La4InTe3 (space group I4/mmm, no. 139), (100)-oriented surface, 9.6 Å thick | r2SCAN+SOC | density of states N(E) averaged over approximately EF ± 0.2 eV: 0.468 states/eV per atom
ordered GaSe0.5S0.5 (space group R3m, no. 160), freestanding sheet, 3 layers thick | vdW-DF-C09 (remark: doubtful) | conduction band minimum below the vacuum level: 3.69 eV
LaGa6 (space group P4/nbm, no. 125) | r²SCAN | density of states N(E) averaged over approximately EF ± 0.4 eV: 0.230 states/eV per atom
Na4NpO5 (space group I4/m, no. 87) | DD-RSH-CAM | calculated HOMO-LUMO gap: 6.156 eV | largest local spin magnetic moment μ_spin: 1.178 μ_B
Ag2Cu5Al5 (space group P3m1, no. 156), V_Ag⁰ (next to 9 Ag and 3 Al), 48-atom cell, μi = μi(pure element) | OFR2 (remark: doubtful: it includes the strain energy of another functional's geometry) | E_form: 0.37 eV
FePd2Ni5 (space group Pbam, no. 55), Fe_Ni⁰ (site 3 of 3), simulation box of 32 atoms | HISS | largest local spin magnetic moment μ_spin: 3.488 μ_B
L21 Co2FeSi, Zr_Co, substitution level 1/16 | PBEsol | density of states N(E) averaged over approximately EF ± 0.4 eV: 1.025 states/eV per atom | spin polarization around the Fermi energy: -61.09 % | total spin magnetic moment of the cell: 38.53 μ_B | largest local spin magnetic moment μ_spin: 2.747 μ_B
Y2PtZn3 (space group Pmm2, no. 25), Cd_Zn (next to 2 Pt and 1 Zn), substitution level 1/24 | PBEsol | density of states N(E) averaged over approximately EF ± 0.4 eV: 0.635 states/eV per atom
ordered Sn0.6Ge0.4Se2 (space group C2/m, no. 12), freestanding sheet, layer count 1 | r2SCAN+D3(BJ) | cleavage energy Ecl: 0.31 J/m^2
D011 NiAl3, Ga_Ni, substitution level 1/8 | PBEsol | density of states N(E) averaged over approximately EF ± 0.4 eV: 0.279 states/eV per atom
Y4Ge7 (space group P21), Sn substituting for Ge (site 2 of 7), 1 in 28 | r2SCAN+D3(BJ)+SOC (remark: doubtful: it includes the strain energy of another functional's geometry) | ΔE_sub: 0.37 eV
Ti4MnIr (space group P4/mmm) | MACE-MPA-0 (machine-learned potential) | K0: 169 GPa